{"formula": "3C-GaP", "case": "Mg on the Ga site, q = -1", "xc": "GGA-PBEsol", "Mg-P bond length (4 nearest P atoms) [Å]": 2.46, "radial force constant kr between Mg and each of its 4 nearest P neighbours [eV/Å²]": 5.6}
{"formula": "cubic InP", "sg": "F-43m, cubic", "case": "Mg interstitial, q = +2", "xc": "HSE06 hybrid DFT", "Mg-P bond length (4 nearest P atoms) [Å]": 2.54, "radial force constant kr between Mg and each of its 4 nearest P neighbours [eV/Å²]": 3.1, "Mg-In bond length (6 nearest In atoms) [Å]": 3.11, "radial force constant kr between Mg and each of its 6 nearest In neighbours [eV/Å²]": 1.9}